DFT results

| Compound | Space group | Functional | ΔH$_{f}$ [eV per atom] | measured |
|---|---|---|---|---|
| Al$_{4}$N$_{6}$ZnZr | Cm | DFT (r2SCAN) | -1.40 | - |
| LiPo$_{4}$Te$_{3}$ | Pbam | r2SCAN+rVV10 | -0.21 | - |
| CaO$_{7}$Ti$_{3}$ | C2/c | r2SCANh | -3.39 | - |
| RhIr2 | Immm | hybrid DFT (HSE06) | -0.03 | - |
| HfOS | P4/nmm | hybrid DFT (HSE06) | -2.65 | - |
| CF$_{20}$In$_{5}$N$_{2}$O$_{4}$Ta$_{5}$ | P4/nmm | hybrid DFT (HSE06) | -2.63 | - |
| MgCo2O4 | Fd-3m | r2SCAN+U | -1.78 | - |
| Ca$_{2}$O$_{6}$ScTa | P2$_{1}$/m | DFT (r2SCAN) | -3.48 | - |
| Cd$_{3}$HgMg$_{4}$ | I4/mmm | DFT (r2SCAN) | -0.13 | - |
| CsY6Bi2Te5 | P3m1 | DFT (r2SCAN) | -1.45 | - |
| B$_{2}$O$_{6}$RhY | R32 | DFT (r2SCAN) | -2.53 | - |
| Ge$_{2}$Nb | P6$_{2}$22 | DFT (r2SCAN) | -0.33 | formation enthalpy = -87.1 kJ/mol (hexagonal, 298 K, derived from disproportionation temperature and thermodynamic data) |